Simulation summary

formula  symmetry  case  functional  remark  result
InGaZnO$_{4}$ (amorphous, low density, 5.24 g/cm³)  -  O atom (bonded to 1 In and 2 Ga at 1.82 to 2.07 Å), defect-free quenched configuration #5  r²SCAN  such values missed their lab check; a learned potential made the glass  quadrupole coupling C_Q of ¹⁷O 5.79 MHz; field-gradient asymmetry η 0.32
the reaction Ru(EtCp)(dmpd)(g) + 2 (CH3)3CNH2(g) → Ru(s) + 10 C2H4(g) + 2 HCN(g)  -  dmpd: 2,4-dimethylpentadienyl  optB88-vdW//rev-vdW-DF2  this method missed its lab check, putting depositions too far uphill  electronic reaction energy 10.06 eV; reaction free energy with each gas at 1 bar (200 °C) 1.98 eV; reaction free energy with each gas at 1 bar (300 °C) 0.49 eV; reaction free energy with each gas at 1 bar (400 °C) -0.98 eV
pristine W(110)  -  reaction Mo(C6H6)2 → Mo(C6H6)* + C6H6*, 10 Pa gas pressure, 1.13 nm² cell  transition-state theory on r2SCAN+rVV10  this method missed its lab check on sticking probabilities; a higher saddle may lie on the way; a structure isn't fully relaxed; crowded by its periodic images; the adsorbed molecule has a nearly broken bond; with estimated vibrations  log10 of the net rate per site in s⁻¹, ignoring competing reactions (150 °C) -4.4; log10 of the net rate per site in s⁻¹, ignoring competing reactions (250 °C) -1.0; log10 of the net rate per site in s⁻¹, ignoring competing reactions (350 °C) 1.4; log10 of the net rate per site in s⁻¹, ignoring competing reactions (450 °C) 2.9
amorphous SiO$_{2}$ bearing 4.1 silicon-bound CH$_{3}$ groups per square nanometer  -  Cl atom (bonded to Si of the surface) of reacted atomic Cl (bonded to the surface, from which CH3 came loose), adsorbed at an areal density of 0.69/nm²  PBEsol ΔSCF on r2SCAN+rVV10 geometries  its lab check passed, but had no case like this; one small patch, and a learned potential made the glass; other products may be lower  core-level Cl 2p3/2 binding energy (from the vacuum level of the adsorbate-free surface, calibrated to one measured line) 204.93 eV
diamond cubic silicon  Fd-3m, no. 227  $\mathrm{Cl_{i}}$, at the global minimum of its migration energy profile  DD-r2SCAN  the same calculation in r2SCAN missed its lab check  lowest principal value of the elastic dipole (positive if it expands the crystal) (charge +1, Fermi level at the valence band top) 5.1 eV; middle principal value of the elastic dipole (positive if it expands the crystal) (charge +1, Fermi level at the valence band top) 6.4 eV; highest principal value of the elastic dipole (positive if it expands the crystal) (charge +1, Fermi level at the valence band top) 27.2 eV
a free-standing (011) film of 12 cation layers cut from polar orthorhombic (Pca21) HfO2  -  polar axis c, with 1 × (F⁻ added on the positive face and O replaced by F on the negative face) per 37 Å² cell  r2SCAN+rVV10  not checked against measurements  mean bond length in cation layer 1 (counted from the polarization's positive face) 2.066 Å; mean bond length in cation layer 2 (counted from the polarization's positive face) 2.126 Å; mean bond length in cation layer 3 (counted from the polarization's positive face) 2.134 Å; mean bond length in cation layer 4 (counted from the polarization's positive face) 2.132 Å; mean bond length in cation layer 5 (counted from the polarization's positive face) 2.132 Å; mean bond length in cation layer 6 (counted from the polarization's positive face) 2.131 Å
an adatom of Hf on free-standing monolayer 2H-WS2  -  -  dielectric-dependent range-separated hybrid r2SCAN  the same atoms are lower as another defect; such values missed their lab check  transition level above valence band (+1/0) 1.84 eV; transition level below conduction band (+1/0) 1.09 eV; transition level relative to the vacuum level (+1/0) -4.59 eV; transition level above valence band (0/-1) 2.76 eV; transition level below conduction band (0/-1) 0.17 eV; transition level relative to the vacuum level (0/-1) -3.67 eV
a-Si$_{3}$N$_{4}$ with 4.3 NH$_{2}$/nm² and 4.3 NH/nm²  -  reaction Ta(NtBu)(NMe2)3 → TaC10H27N4* (in which the surface's N-Si bond parts; Ta(NtBu)(NMe2)3 = (tert-butylimido)tris(dimethylamido)tantalum), 10 Pa gas pressure, 1.16 nm² cell  transition-state theory on optB88-vdW//r2SCAN+rVV10  r2SCAN+rVV10 missed its lab check on sticking probabilities; crowded by its periodic images; its edge-sharing tetrahedra may be unusually reactive; one patch of a glass that a learned potential made; the slab has a lower form; with estimated vibrations  log10 of the rate constant of the reaction from the adsorbed state in s⁻¹ (250 °C) -0.7
cubic boron arsenide  F-43m, no. 216  $\mathrm{Co_{B}}$, most stable configuration of each charge state  DD-r2SCAN  not checked against measurements  relaxation volume (charge 0) 11.2 Å³; slope of the formation energy with tensile biaxial strain in the (001) plane (charge 0, minimum over orientations) -243 meV/%; slope of the formation energy with tensile biaxial strain in the (001) plane (charge 0, maximum over orientations) -113 meV/%; slope of the formation energy with tensile strain under uniaxial stress along [110] (charge 0, minimum over orientations) -120 meV/%; slope of the formation energy with tensile strain under uniaxial stress along [110] (charge 0, maximum over orientations) -56 meV/%
amorphous multicomponent oxide with In, Ga and Zn cations in a mole ratio of 4:1:1  -  H atom (of a hydroxyl; nearest O at 0.982 and 1.84 Å; its O has In at 2.16 Å (which has 5 O), In at 2.18 Å (5 O)) at an O vacancy holding two H (charge +2; as one H on metal and a hydroxyl; the missing O was bonded to 3 In and 1 Ga; nearest metals In at 2.2 Å, In at 2.2 Å, In at 2.3 Å, Ga at 2.4 Å and In at 3.1 Å)  LAK on r2SCAN geometries  such values missed their lab check, which had only other elements; a learned potential made the glass  quadrupole coupling C_Q of ²H 0.237 MHz; field-gradient asymmetry η 0.10
Si-doped rutile TiO$_{2}$ (1 Si replacing Ti in 8 formula units)  -  film orientation: (110), biaxial strain: +2%, SG: P1, axes: ideal rutile cell, a ≤ b  LDA  not checked against measurements; for one orientation of the dopants  lattice constant a 4.526 Å; lattice constant b 4.527 Å; lattice constant c 2.952 Å; volume per formula unit 30.23 Å³; largest deviation of a cell angle from 90° 1.7 degrees